Calculated properties

Q: What does DFT (PBE) give for K2NaOsO6 [Fm-3m]?
A: The formation energy is -1.28 eV atom⁻¹.

Experimentally, Be2B (Fm-3m) has a formation enthalpy of -16.7 kcal/mol (298 K).
Q: What does DFT (PBE) give for diberyllium boride [P-62m]?
A: The formation energy is 0.16 eV atom⁻¹.